| Compound | Symmetry | System | Functional | Remark | Enthalpy of formation [eV/atom] |
|---|---|---|---|---|---|
| NaCoCl3 | Cmc21, #36 | - | r2SCAN+D3(BJ) | - | -1.46 |
| PbCdSn2S4 | P2/m, #10 | - | SCAN | - | -0.49 |
| Hf10Si6C | P-31m, #162 | - | PET-MAD-S 1.6 (machine-learned potential) | - | -0.87 |
| Ba2CaAs2 | Ibam, #72 | - | WC | doubtful: it includes the strain energy of another functional's geometry | -1.23 |
| Ti4TaCrB4 | P3m1, #156 | - | PBEsol | - | -0.14 |
| NbMnGa | P63/mmc, #194 | - | r²SCAN | doubtful | -0.31 |
| La2Cu2O5 | P42/m, #84 | - | MACE-MPA-0 (machine-learned potential) | - | -2.30 |
| AuRhS2 | P2/c, #13 | - | PET-OMat-S (machine-learned potential) | - | -0.35 |
| ZrVSb | I4/mmm, #139 | - | MS0 | - | -0.59 |
| SbAl4BAs6 | P3m1, #156 | - | PET-MAD-S 1.6 (machine-learned potential) | - | -0.23 |
| Cu2GeSeTe2 | Cmc21, #36 | - | r²SCAN | - | -0.15 |
| Pt2Cu3Au3 | P2/m | P2/m order with 67% unlike pairs | r²SCAN | - | -0.09 |
| MgHg5S6 | R32, #155 | - | r²SCAN | doubtful | -0.36 |
| Ti6GeSb | Pm-3 | - | RPA@r2SCAN | - | -0.38 |
| TiNbSi2As2 | P4mm | - | RPA@r2SCAN | - | -0.62 |
| ordered TiS0.5Se1.25Te0.25 | P3m1, #156 | - | r²SCAN | doubtful: it includes the strain energy of another functional's geometry | -1.29 |
| Mg2As2O7 | P-1 | - | r²SCAN | - | -2.09 |
| Au6Mn5 | Immm, #71 | - | PBEsol | not the ground state | 0.11 |
| PtNiCu3Al5 | P4mm | - | r2SCAN+rVV10 | - | -0.46 |
| AlGaNAs | Pmm2, #25 | Pmm2 order with 44% unlike pairs | LDA | doubtful: it includes the strain energy of another functional's geometry | -0.45 |
| TiNbNi2Cu | Ama2, #40 | - | r2SCAN+rVV10 | - | -0.18 |
| WAsS5 | C2/c, #15 | - | r2SCAN+SOC | doubtful: it includes the strain energy of another functional's geometry | -0.17 |
| V2WRe2 | R-3m | - | PBEsol | - | -0.22 |
| Cu5Zn2Al | I4/mmm, #139 | - | PBEsol | - | -0.15 |